Simulation summary

- c-BN, Cu on B's site, with the pure elements as reservoirs: rev-vdW-DF2 with HSE06 band edges (remark: not converged with the cell's size; not checked against measurements) E_form (EF at midgap) 7.85 eV, defect charge state q (EF at midgap) -1 e
- bare amorphous InGaZnO4, surface In atom (bonded to 4 O, and to O of the adsorbate; 1.2 Å below the adsorbate-free surface's top heavy atom) beside reacted hexafluoroacetylacetone (enol) (split into C5HF6O2 (on In and Zn) and H (on O)), coverage 0.86 per nm²: r2SCAN+rVV10 (remark: one small patch, and a learned potential made the glass; other products may be lower) min. In-O bond distance 1.98 Å, largest bond length d(In–O) 2.41 Å, length of the In-O bond to the adsorbed species 2.30 Å
- ABC-type thermal ALD of Ru on Ru(0001) (A = Ru(acac)3, B = O₂, C = NH₃), doses: 10 Pa for 2 s then 100 Pa for 10 s then 100 Pa for 10 s, with 5 s purges, acac: acetylacetonate: a mean-field microkinetic model on rev-vdW-DF2 (worse than guessing on published processes) (remark: this model missed its lab check; the model has no sink for the precursor's carbon, so any that stays limits growth; no sign that the precursor is stable; rests on which adsorbates are assumed to crowd each other; the precursor may go on decomposing, so the real window may end far lower; the film may be impure) highest temperature of the ALD window, scanned from 50 to 400 °C 400 °C
- amorphous In-Ga oxide (In:Ga = 1:2), O atom (bonded to 1 In and 3 Ga; to 1 In and 2 Ga without the defect; 2.47 Å from the defect) at interstitial H (charge -1; as H on metal; nearest metals In at 1.9 Å, In at 1.9 Å, Ga at 2.7 Å, Ga at 2.8 Å and Ga at 3.3 Å): r2SCAN meta-GGA (remark: not checked against measurements; a learned potential made the glass; usually not the lowest form at this charge; without the cell's charged background, about 0.2 eV higher per unit of positive charge; with the core hole its sign may differ) initial-state O 1s core-level shift (CLS) from the mean O binding energy in the defect-free film -0.11 eV, initial-state ΔBE(O 1s) vs. the same atom without the defect 0.14 eV
- 4H-silicon carbide [P6₃mc], nearest-neighbor F_C–Oᵢ pair, 4H polytype, charge 0, spin 1/2, on the quasi-cubic site of C, about Cs symmetry, nucleus: O with 2 Si at 1.64 to 1.65 Å, part of the defect, 2.79 Å from the atom with the most spin: HSE06 hybrid DFT (remark: probably depends on the cell's size) ¹⁷O A_iso -49.3 MHz, electron–nuclear dipolar coupling constant T for ¹⁷O (A∥ = A_iso + 2T) -1.54 MHz, ¹⁷O nuclear quadrupole coupling e²Qq/h -6.05 MHz, ηQ 0.03, integrated spin magnetization in the atom's Voronoi volume 0.021 electrons, net s-electron spin within the atom's projector augmented-wave sphere 0.005 electrons
- a-InGaZnO (In:Ga:Zn = 1:4:1), Ga atom (bonded to 4 O; 2.88 Å from the defect) at an O vacancy (charge +2; the missing O was bonded to 3 Ga; nearest metals Ga at 2.0 Å, Ga at 2.1 Å, Ga at 2.2 Å, Ga at 2.9 Å and Ga at 3.5 Å): r2SCAN meta-GGA (remark: such values missed their lab check; a learned potential made the glass; includes a lasting rearrangement of the glass; the sign means little, as η is near 1) ⁷¹Ga quadrupole coupling C_Q (eQV_zz/h) 12.9 MHz, asymmetry parameter η of the electric field gradient tensor 1
- TS2 for cleavage of the Si–O bond of the SiO₂ model cluster Si(OSiH₃)(OH)₂-OH by H₃PO₄ in water, 3 further explicit waters, etchant at 1 mol/L, associative path; at this point: Si-O breaks: ωB97M-V/SMD//B3LYP-D4 Si-O Wiberg bond order (bond to the leaving group) 0.22, net atomic charge of the silicon centre from intrinsic atomic orbitals 1.90 e, partial charge on the leaving oxygen from intrinsic atomic orbital analysis -0.73 e
- a-InGaZnO (In:Ga:Zn = 2:1:2), O atom (bonded to 3 In and 1 Ga at 2.05 to 2.16 Å), defect-free, melt-quenched sample 4: r2SCAN meta-GGA (remark: such values missed their lab check; a learned potential made the glass) ¹⁷O NMR quadrupolar coupling parameter C_Q -2.64 MHz, asymmetry parameter η of the electric field gradient tensor 0.87
- amorphous In-Ga-Zn oxide (In:Ga:Zn = 1:3:2), In atom (neighbours O at 2.05, 2.06 and 2.21 Å; H at 1.73 Å; nearest metal Ga at 3.05 Å; 1.73 Å from the defect) at interstitial H (charge -1; as H on metal; nearest metals In at 1.7 Å, Zn at 1.9 Å, Ga at 2.3 Å, Ga at 2.9 Å and In at 3.3 Å): r2SCAN ΔSCF (remark: not checked against measurements; a learned potential made the glass; usually not the lowest form at this charge; without the cell's charged background, about 0.2 eV higher per unit of positive charge) indium 3d core-level binding energy minus its mean value in the film without defects 0.19 eV
- Σ21 (4-21)[11-2] symmetric tilt grain boundary in CsCl-type NiAl: RPBE (remark: not checked against measurements; the cut leaves faces that lie above the crystal's plain ones) work of separation of the interface 2.88 J/m2
- the aqueous cleavage of the Ga-O bond of [Ga(OH)3-OSi(OH)3]⁻ (a cluster model of a silicate of Ga) by water, 3 further explicit waters, in pure water, hydrolysis: ωB97M-V/SMD//B3LYP-D4 (remark: this method missed its lab check; includes the metal's uptake of water; the metal may hold too few waters; forms with a further bridge, which can be much lower, were left out) Eel(reactant complex) − Eel(separated reactants) -68.2 kJ mol⁻¹, Eel(TS) − ΣE_el(isolated reactants) for Ga–O cleavage 9.1 kJ mol⁻¹, ΔEel(separated reactants → product complex) -43.9 kJ mol⁻¹
- formation of Mo(OH)₂F₄ from MoOF₄ and H₂O via gas-phase addition: transition-state theory with Eckart tunneling on CCSD(T)//ωB97X-D3(BJ) (remark: not checked against measurements; may be far slower at low pressure; its basis overbinds saddles with such heavy atoms, so the barrier is probably too low) log10 of the bimolecular rate constant in cm³/(molecule·s) at 100 °C (high-pressure limit) -29.6, log10 of the bimolecular rate constant in cm³/(molecule·s) at 200 °C (high-pressure limit) -26.2, log10 of the bimolecular rate constant in cm³/(molecule·s) at 300 °C (high-pressure limit) -23.9, log10 of the bimolecular rate constant in cm³/(molecule·s) at 400 °C (high-pressure limit) -22.3
- TiN(100) (clean surface), reaction Ru(tmm)(CO)3 → Ru(tmm)(CO)2* + CO* (Ru(tmm)(CO)3 = tricarbonyl(trimethylenemethane)ruthenium) at a full inhibitor layer of HCOOH (bound by HCOOH → CHO2* + ½ H2; 5.6 per nm²), less one molecule per cell,, 1.78 nm² supercell: r2SCAN+rVV10 (remark: not checked against measurements; from a constrained structure, not a true saddle; its electronic state is in doubt; the top may be a constrained point on the way into the layer) TS energy relative to separated reactants 0.39 eV, transition-state energy relative to the adsorbed state 1.43 eV, shift of the transition-state energy by the inhibitor, inhibited less uninhibited surface, each at its best site 1.16 eV
- Ti-substituted HfO₂ (monoclinic, P21/c) with a Ti cation fraction of 6.25%, epitaxial constraint: polar phase (111), biaxial strain +3%, orientation of lowest energy for this phase, 1 SQS, Hf₃₀Ti₂O₆₄: r2SCAN meta-GGA (remark: not checked against measurements) shortest pseudocubic lattice parameter 4.956 Å, intermediate edge length of the pseudocubic cell 5.139 Å, max(apc, bpc, cpc) 5.309 Å
- pristine W(110), reaction Mo(PhEt)2 → C16H19Mo* + H* (by C-H scission; Mo(PhEt)2 = bis(ethylbenzene)molybdenum) at a full inhibitor layer of pyridine (bound by pyridine → C5H4N* + ½ H2; 4.7 per nm²), less one molecule per cell,, 1.48 nm² supercell: rev-vdW-DF2//r2SCAN+rVV10 (remark: not checked against measurements; a spectator ligand has slipped on or left its metal; a structure isn't fully relaxed; other bonds change too; the inhibitors move aside, over an unknown barrier) TS energy relative to separated reactants 0.20 eV, shift of the transition-state energy by the inhibitor, inhibited less uninhibited surface, each at its best site 3.45 eV, E(adsorbed products) − E(separated reactants) -0.60 eV
- NH/ZrSi₂(021) adlayer (Si-terminated substrate, axes c < a < b), surface cell area 0.92 nm²: rev-vdW-DF2 (remark: the surface itself rearranges) work function at a coverage of 8.7 per nm² 3.44 eV, adsorbate Bader charge, averaged over the adlayer, at 8.7 adsorbates/nm² -1.41 e, work function at a coverage of 10.9 per nm² 3.32 eV, adsorbate Bader charge, averaged over the adlayer, at 10.9 adsorbates/nm² -1.42 e, work function at a coverage of 13.1 per nm² 3.05 eV, adsorbate Bader charge, averaged over the adlayer, at 13.1 adsorbates/nm² -1.45 e
- bare, unpassivated (0001) surface of the α polymorph of Al₂O₃, surface Al atom (bonded to 3 O, and to Cl of the adsorbate; 0.2 Å above the adsorbate-free surface's top heavy atom) beside intact adsorbed Cl2, 0.73 nm⁻² coverage: r2SCAN on r2SCAN+rVV10 geometries (remark: at best metastable, as a reacted form is lower) Al Bader charge (ground state) 2.46 e, final-state Bader charge of Al, including the core-hole charge 2.88 e
- amorphous indium zinc oxide with an atomic In:Zn ratio of 1:3, O atom (neighbours Zn at 1.91 Å (which has 3 O), Zn at 1.97 Å (4 O), Zn at 1.99 Å (4 O), In at 2.42 Å (6 O); 2.49 Å from the defect) at an O vacancy holding two H (charge +1; as two H on metals; the missing O was bonded to 2 In and 2 Zn; nearest metals Zn at 1.8 Å, Zn at 2.4 Å, In at 2.5 Å, In at 2.6 Å and Zn at 2.7 Å): LAK on r2SCAN geometries (remark: a learned potential made the glass; the structure isn't a minimum in HSE06; this form is never the stable one in HSE06) s-channel spin population in the atom's projector augmented-wave sphere 0.004 electrons, p-projected spin density integrated over the atomic PAW sphere 0.133 electrons
- the gas-phase oxidative addition RhCp + SiH2Cl2 → Rh(SiH2Cl)CpCl: ωB97X-D3(BJ) atomic charge of Rh in the first reactant from Hirshfeld population analysis 0.23 e, bond distance d(Si–Cl) (reactant 2, reacting bond) 2.04 Å, Mayer bond order (MBO) of the reactive Si–Cl bond in the second reactant 1.18, net atomic charge of Si in the second reactant from Hirshfeld analysis 0.35 e
- Si(111) capped by a monolayer of H, one on each topmost Si, etch step H2O2(g) → H2O (near the surface, with no covalent bond to it) + O (on its neighbour Si and the site's own Si), with the surface's Si-Si (the named bond) parted (the first reaction of H2O2 near the Si-Si back bond of (*Si)2SiF2; once the site has reacted with 1 HF), 1.15 nm² surface cell: r2SCAN+rVV10 zero-point correction to the activation barrier from the adsorbed state -0.04 eV, difference in zero-point vibrational energy between the transition state and the separated reactants 0.01 eV, zero-point correction to the adsorption energy before reaction 0.04 eV, ΔE_ZPE for the reaction, from isolated reactants to product 0.03 eV
- gaseous MoO2Cl2(SMe2)⁺, doublet, rearranged, cation of: dichloro(dimethyl sulfide)dioxomolybdenum: ωB97X-D3(BJ) ZPE 2.406 eV
- antipolar Pbca phase of HfO₂ with 25% Zr substitution on the cation sublattice, fully relaxed, single Hf₂₄Zr₈O₆₄ SQS: r2SCAN meta-GGA (remark: not checked against measurements) energy difference from the polar Pca2_1 phase, E − E(Pca2_1) -14.5 meV per formula unit
- wurtzite AlN with 8.33% Ca and 8.33% Zr on the cation sublattice, (0001) film, εxx = εyy = 0%, single SQS cell (Al₄₀Ca₄Zr₄N₄₈): DFT-LDA (remark: the same calculation in HSE06 missed its lab check) calculated electronic band gap (counting any defect levels) 2.24 eV
- reaction Ta((CH3)3CN)(N(CH3)2)(NH3)* → Ta((CH3)3CN)(HN(CH3)2)(NH2)* on N-terminated ε-TaN(10-11): rev-vdW-DF2 (remark: this method puts whole depositions too far uphill) reaction energy E_rxn, non-interacting separate adsorbates -0.15 eV
- germanium, V_Ge center, M_tot = 0 μ_B at q = 0, M_tot = 1 μ_B at q = -1: r2SCAN meta-GGA (remark: the spin is unsure; depends on the cell's size; such values missed their lab check) energy released on relaxing charge state 0 from the equilibrium geometry of charge state -1 to its own 0.02 eV, mean number of phonons emitted (Huang–Rhys factor) on relaxing in charge state 0 from the charge -1 geometry 2.5, 1D effective phonon energy ħΩ, charge 0, 0/-1 CCD 7 meV, energy released on relaxing charge state -1 from the equilibrium geometry of charge state 0 to its own 0.02 eV, mean number of phonons emitted (Huang–Rhys factor) on relaxing in charge state -1 from the charge 0 geometry 2.1, 1D effective phonon energy ħΩ, charge -1, 0/-1 CCD 8 meV
- adsorbed H atom on the Al(111) surface, H at its most stable site, 2.0 atoms/nm²: RPBE on rescaled rev-vdW-DF2 geometries (remark: the same calculation in rev-vdW-DF2 missed its lab check on pure metals) hydrogen adsorption energy E_ads referenced to gas-phase 1/2 H₂ (negative values are exothermic) 0.35 eV
- perovskite superlattice with SrTiO₃ and CaZrO₃ layered parallel to the (111) plane, 2 and 2 cation planes in turn, stress-free, space group R3: r2SCAN+rVV10 (remark: not checked against measurements) ⟨Zr–X⟩ bond length 2.081 Å, d_min of Zr bonds 2.028 Å, effective coordination number of Zr 5.9, largest Zr displacement magnitude u_max from ideal positions 0.13 Å, largest O displacement magnitude u_max from ideal positions 0.55 Å
- α-cristobalite SiO₂(101) surface with 4.9 single silanol groups/nm², reaction O-H* + SiH2I2 → O-SiHI2* + H2 (first ligand exchange), 1.63 nm² supercell: rev-vdW-DF2//r2SCAN+rVV10 (remark: r2SCAN+rVV10 missed its lab check on barriers) barrier height ΔE‡ referenced to the adsorbed reactant state 1.42 eV, ETS relative to the separated reactants 0.92 eV, reverse barrier height measured from the adsorbed product state 2.18 eV, overall kinetic barrier (largest E_later − E_earlier over all pairs of states, counting desorption) 1.42 eV
- slab model of the monoclinic Hf₀.₅Zr₀.₅O₂ (110) surface (P21/c, free-standing, 8 cation layers), Hf planes alternating with Zr planes, H₂O coverage: 2 per 38 Å² cell on each face: r2SCAN+rVV10 (remark: this method missed its lab check) γ_surf (mean of both faces, relative to the crystal and free H2O at 0 K) 0.30 J/m2, mean H₂O uptake energy per molecule, relative to the adsorbate-free film (negative if downhill) -1.797 eV
- amorphous indium zinc oxide with an atomic In:Zn ratio of 1:5, O atom (bonded to 2 In and 2 Zn; 3.66 Å from the defect) at interstitial H (charge -1; as a hydroxyl; nearest metals Zn at 2.4 Å, Zn at 2.5 Å, In at 2.6 Å, Zn at 2.7 Å and In at 2.9 Å): r2SCAN meta-GGA (remark: such values missed their lab check; a learned potential made the glass; it may ionize in a larger cell; metals trap two of the electrons, and in HSE06 such forms are almost never as stable as charge +1) ¹⁷O NMR quadrupolar coupling parameter C_Q 2.62 MHz, asymmetry parameter η of the electric field gradient tensor 0.77
- elementary step Si₂H₆_ad → 2 SiH₃_ad on Mo(110) with a Si precoverage of 10.7 × 10¹⁴ atoms/cm², surface cell area 1.12 nm²: harmonic transition-state theory on optB88-vdW//rev-vdW-DF2 (remark: the same calculation in rev-vdW-DF2 missed its lab check on clean surfaces' barriers) log10 of the forward rate constant in s⁻¹ at 200 °C 3.5, log10 of the forward rate constant in s⁻¹ at 300 °C 5.0, log10 of the forward rate constant in s⁻¹ at 400 °C 5.9, log10 of the reverse reaction rate per site in s⁻¹ at unit coverages and 300 °C -5.0, common logarithm of the reaction probability per molecule striking the surface from the gas at 300 °C -6.4
- the gas-phase dissociative electron attachment e⁻ + GeCl2I → GeClI⁻ + Cl: r2SCAN-D4//ωB97X-D3(BJ) (remark: not checked against measurements) thermochemical threshold at 0 K 0.52 eV